DFT results

compound, symmetry, system, method, result
TiNi3Al4, I4/mmm, "(1 0 0) slab, d_slab = 9.7 Å", DFT-r2SCAN, work function 4.47 eV
MgGa2Se2Te2, P1, "neutral Ga vacancy (V_{Ga}) (site 1 of 2), cell size N_atoms = 35", PBE0, computed widest gap near the Fermi level 1.861 eV; computed gap between filled and empty levels 1.861 eV; net spin moment of the cell 1 μB; largest spin moment on one atom 0.327 μB
LaWN2, C2/m, -, HISS, density of states within about 0.4 eV of the Fermi level 0.263 states/eV per atom
MnAu2Ga, Fm-3m, "neutral Ga vacancy (V_{Ga}), cell size N_atoms = 32", DFT-PBEsol, density of states within about 0.4 eV of the Fermi level 0.434 states/eV per atom; spin polarisation near the Fermi level -19.36 %; net spin moment of the cell 31.74 μB; largest spin moment on one atom 3.991 μB